| Formula | Space group | System | Functional | Remark | Result |
|---|---|---|---|---|---|
| Ba6SbAsCl2Br4 | I4/mmm | - | GLLB-SC | - | average electron effective mass 0.45 m_e |
| SrRhGeSi2 | I4mm | - | optB88-vdW | - | electronic density of states near the Fermi level (within about 0.4 eV) 0.379 states/eV per atom |
| CoPdNi2 (11-20) surface | P3m1 | d_slab = 7.7 Å | HSE06 hybrid DFT | - | calculated band gap Eg 0.00 eV |
| ordered Hf0.4Zr0.6N | I4/mmm | - | DFT (PBEsol) | - | electronic density of states near the Fermi level (within about 0.4 eV) 0.312 states/eV per atom |
| Cs3Rb2CuSb2 | R-3m | - | SevenNet-l3i5 (machine-learned potential) | - | enthalpy of formation -0.35 eV atom⁻¹ |
| Sr2CdAs2 (100) surface | Cmc21 | d_slab = 6.6 Å | r2SCAN meta-GGA | - | surface energy σ 0.95 J/m² |
| Sr2MnFeO6 | P4/mmm | - | HSE06 hybrid DFT | - | electronic density of states near the Fermi level (within about 0.4 eV) 0.061 states/eV per atom; spin polarization ratio near the Fermi energy 87.95 %; max. atomic spin moment ms 3.585 Bohr magnetons |
| Ba2SH2 | P-3m1 | - | WC | - | elastic constant C44 24.29 GPa; Voigt-Reuss-Hill Poisson ratio ν_VRH 0.268; polycrystalline longitudinal sound velocity 4.090 km s⁻¹; vt (polycrystal) 2.302 km s⁻¹; elastic-constant Debye temperature TD 261.6 K |
| Mg2ScZn (100) surface | I4/mmm | d_slab = 6.8 Å | HSE06 hybrid DFT | - | electronic density of states near the Fermi level (within about 0.2 eV) 0.641 states/eV per atom |
| Cs2PdS2 | Immm | Cl substituting for S, 1 in 14 | MACE-MPA-0 (machine-learned potential) | - | substitutional energy -0.78 eV |
| A15 Cr3Ir | - | - | DFT (PBEsol) | - | electronic density of states near the Fermi level (within about 0.4 eV) 1.360 states/eV per atom |
| Pd3Ni3AgAu2In6 | R3 | - | r²SCAN-L | - | electronic density of states near the Fermi level (within about 0.4 eV) 0.482 states/eV per atom |
| Ag2SnSeTe2 | Cmc21 | - | PET-MAD-S 1.6 (machine-learned potential) | - | enthalpy of formation -0.19 eV atom⁻¹ |
| SrPt2ZnIn | I-4m2 | point defect Hg(Zn), 1 in every 5 substituted | vdW-DF3-opt1 | - | electronic density of states near the Fermi level (within about 0.4 eV) 0.439 states/eV per atom |
| MgCu5 (10-10) surface | R32 | d_slab = 3.9 Å | r²SCAN+rVV10 | - | work function 3.97 eV |
| MgMo4Ir5 (110) surface | P4/mmm | d_slab = 5.9 Å | SevenNet-l3i5 (machine-learned potential) | - | surface energy σ 2.42 J/m² |
| NiCu (100) surface | Pnma | d_slab = 10.5 Å | HSEsol | doubtful | spin polarization ratio near the Fermi energy -21.68 % |
| ordered MoS1.25Se0.5Te0.25 | Pm | 2D slab, 2-layer stack | r²SCAN+D3(BJ)-ATM+SOC | doubtful | EA 3.88 eV |
| WMoSe4 | P-6m2 | Fe substituting for W, 1 in 4 | HISS | - | net magnetic moment of the simulation cell (spin only) 2 Bohr magnetons; max. atomic spin moment ms 3.266 Bohr magnetons |
| Mg3PtPd | Cmcm | - | r2SCAN meta-GGA | - | a 4.574 Å; lattice parameter b 15.95 Å; length of lattice vector c 4.571 Å; crystallographic density Dx 7.457 g/cm3; mean nearest-neighbor separation 2.697 Å; minimum distance between any two atoms 2.676 Å |
| ordered Sn0.25Si0.25Ge0.5 (010) surface | Pmc21 | 21.3-Å-thick slab passivated with hydrogen | DFT (PBEsol) | - | surface formation energy with respect to the bulk and H2 molecules 0.408 J/m² |
| Ta2NbWSe8 | Pmm2 | point defect Bi(Se) (next to 1 Ta and 2 W), 1 in every 16 substituted | rev-vdW-DF2 | doubtful: it includes the strain energy of another functional's geometry | substitutional energy 2.15 eV |
| Pd3PtSe8 | R-3 | - | LDA+SOC | doubtful: it includes the strain energy of another functional's geometry | mixing enthalpy with respect to Pbca PdSe2 and Pbca PtSe2 -1.702 meV atom⁻¹ |
| FePt5 | P-62m | - | DFT (PBEsol) | - | elastic constant C13 200.9 GPa; elastic constant C33 390.6 GPa; elastic constant C44 60.13 GPa; max. atomic spin moment ms 3.261 Bohr magnetons; Voigt-Reuss-Hill Poisson ratio ν_VRH 0.366; polycrystalline longitudinal sound velocity 4.348 km s⁻¹ |